monoclinic Ti2CuNiAl10 [Pm] by LDA (remark: doubtful: it includes the strain energy of another functional's geometry) -> energy of mixing from TiCuAl5 and TiNiAl5 in the R3m structure 2.292 meV/atom